First-principles data

orthorhombic BaP$_{2}$O$_{6}$ (No. 19), (001) face, O termination above O and P / DFT (r2SCAN) / surface energy: 0.36 J/m²
I-WCu$_{2}$S$_{4}$, vacancy on the sulfur sublattice (V$_{\mathrm{S}}$) / hybrid DFT (HSE06) / transition level above valence band (+1/0): 0.24 eV / transition level below conduction band (+1/0): 2.09 eV
InP, germanium–vacancy pair moving on the indium sublattice, q = -2 / RPA+ on HSE06's orbitals (remark: this method missed its lab check) / migration barrier (in all three dimensions): 2.67 eV
orthorhombic SnIn$_{2}$O$_{5}$ (No. 63), vacancy on the indium sublattice (V$_{\mathrm{In}}$) / r2SCAN with HSE06 band edges (remark: further charges may be stable) / zero phonon line (hole capture at charge 0): 1.68 eV / relaxation energy (hole capture at charge 0): 0.98 eV / mean phonon energy (hole capture at charge 0): 59 meV / lower bound on the Huang Rhys factor (hole capture at charge 0): 16.5 / classical barrier to nonradiative capture (hole capture at charge 0): 0.13 eV / emission peak if radiative (hole capture at charge 0): 0.70 eV
tetragonal CuSrTeF (No. 129), fluorine on the tellurium site (F$_{\mathrm{Te}}$), growth conditions most conducive to defect formation / r2SCAN with HSE06 band edges / formation energy with Fermi level in mid gap: 1.96 eV
AlAs, vanadium dopant on an aluminum site, growth conditions most conducive to defect formation / r2SCAN with HSE06 band edges / formation energy with Fermi level at valence band top (charge +2): 1.34 eV / formation energy with Fermi level at valence band top (charge +1): 1.11 eV / formation energy with Fermi level at valence band top (charge 0): 1.25 eV / formation energy with Fermi level at valence band top (charge -1): 3.10 eV / formation energy with Fermi level at valence band top (charge -2): 5.91 eV
Ti5FeSb2 (I4/mcm), (110) surface, ending in 2 Ti over Sb / DFT (r2SCAN) / work function: 3.64 eV
monoclinic In$_{2}$MoO$_{10}$Te$_{2}$ (No. 14), interstitial hydrogen (H$_{\mathrm{i}}$), growth conditions most conducive to defect formation / r2SCAN+rVV10 with HSE06 band edges / formation energy with Fermi level in mid gap: 0.53 eV
triclinic Hf$_{2}$ON$_{2}$ (No. 1), nitrogen self-interstitial (N$_{\mathrm{i}}$) / r2SCAN with HSE06 band edges (remark: further charges may be stable) / transition level above valence band (-1/-3): 1.65 eV / transition level below conduction band (-1/-3): 1.51 eV
cubic PtRb$_{2}$Cl$_{6}$ (No. 225), rubidium self-interstitial (Rb$_{\mathrm{i}}$) / r2SCAN+rVV10 with HSE06 band edges (remark: further charges may be stable) / zero phonon line (hole capture at charge 0): 2.33 eV / relaxation energy (hole capture at charge 0): 0.70 eV / mean phonon energy (hole capture at charge 0): 31 meV / lower bound on the Huang Rhys factor (hole capture at charge 0): 22.9 / classical barrier to nonradiative capture (hole capture at charge 0): 0.94 eV / emission peak if radiative (hole capture at charge 0): 1.63 eV
cubic CaF$_{2}$, pair made of a lanthanum dopant on a calcium site and a vacancy on the calcium sublattice (La$_{\mathrm{Ca}}$–V$_{\mathrm{Ca}}$) / hybrid DFT (HSE06) / binding energy (positive if they attract) (La_Ca(+1) + v_Ca(-1) → La_Ca–v_Ca(0)): 0.80 eV / binding energy (positive if they attract) (La_Ca(+1) + v_Ca(-2) → La_Ca–v_Ca(-1)): 1.17 eV
brownmillerite-type Al$_{2}$Ca$_{2}$O$_{5}$, aluminum self-interstitial (Al$_{\mathrm{i}}$), growth conditions most conducive to defect formation / r2SCAN with HSE06 band edges (remark: further charges may be stable) / formation energy with Fermi level at valence band top (charge +3): -5.98 eV / formation energy with Fermi level at valence band top (charge +1): 1.65 eV
rhombohedral ZnCd$_{4}$Te$_{5}$ (No. 160), tellurium on the zinc site (Te$_{\mathrm{Zn}}$), growth conditions most conducive to defect formation / r2SCAN+rVV10 with HSE06 band edges / formation energy with Fermi level in mid gap: 1.00 eV
weberite-type Ca$_{2}$Sb$_{2}$O$_{7}$, antimony self-interstitial (Sb$_{\mathrm{i}}$) / r2SCAN with HSE06 band edges (remark: further charges may be stable) / zero phonon line (electron capture at charge +5): 2.42 eV / relaxation energy (electron capture at charge +5): 1.22 eV / mean phonon energy (electron capture at charge +5): 44 meV / lower bound on the Huang Rhys factor (electron capture at charge +5): 28.0 / classical barrier to nonradiative capture (electron capture at charge +5): 0.30 eV / emission peak if radiative (electron capture at charge +5): 1.20 eV
rhombohedral Ga$_{4}$CdAs$_{4}$S (No. 160), vacancy on the cadmium sublattice (V$_{\mathrm{Cd}}$) / r2SCAN with HSE06 band edges (remark: further charges may be stable) / transition level above valence band (-1/-2): 0.49 eV / transition level below conduction band (-1/-2): 0.75 eV
tuite (Ca$_{3}$P$_{2}$O$_{8}$) / DFT (r2SCAN) / calculated band gap: 6.30 eV
trigonal TaBiSrO$_{6}$ (No. 163), (10$\bar{1}$0) face, Bi (out of BiTa) termination above a half-occupied layer of O, a half-occupied layer of O, Ta (out of BiTa) and Sr$_{2}$O$_{4}$ / DFT (r2SCAN) / calculated gap at face: 0.00 eV
scheelite-type LaAsO$_{4}$, (001) face, 2 O termination above LaAs, from the bulk band edges / hybrid DFT (HSE06) / electron affinity: 1.99 eV
palmierite-type V$_{2}$Ba$_{3}$O$_{8}$, silicon dopant on a vanadium site (Si$_{\mathrm{V}}$) / r2SCAN with HSE06 band edges / emission width at 300 K (electron capture at charge 0): 0.60 eV
(Ga$_{0.875}$Sb$_{0.125}$)$_{2}$O$_{3}$ (No. 12), disordered solid solution / hybrid DFT (HSE06) (remark: The cell didn't keep the structure that is given, since its atoms moved up to 1.1 Å from their sites, so its values are those of a distorted form) / calculated band gap: 2.51 eV
MgO, pair made of a nitrogen dopant on an oxygen site and a vacancy on the oxygen sublattice (N$_{\mathrm{O}}$–V$_{\mathrm{O}}$) / DFT (r2SCAN) (remark: N_O–v_O(+5) may not be converged) / binding energy (positive if they attract) (N_O(+3) + v_O(+2) → N_O–v_O(+5)): -1.02 eV
tetragonal SnMgAg$_{2}$Se$_{4}$ (No. 121), (103) face, Se termination above Sn and, on the other side, Ag termination above Se and Mg / r2SCAN+rVV10 / mean surface energy: 0.50 J/m² / mean tensile surface stress averaged over directions: 0.4 N/m
sulvanite copper niobium sulfide, thulium substitutional on copper / hybrid DFT (HSE06) (remark: 4f levels left out) / transition level above valence band (+2/+1): 1.02 eV / transition level below conduction band (+2/+1): 1.61 eV / transition level above valence band (+1/0): 1.88 eV / transition level below conduction band (+1/0): 0.75 eV / transition level above valence band (0/-1): 2.25 eV / transition level below conduction band (0/-1): 0.38 eV
ferroelectric orthorhombic HfO$_{2}$, pair made of a lanthanum dopant on a hafnium site and a lanthanum dopant on a hafnium site (La$_{\mathrm{Hf}}$–La$_{\mathrm{Hf}}$) / DFT (r2SCAN) / transition level above valence band (0/-2): 0.20 eV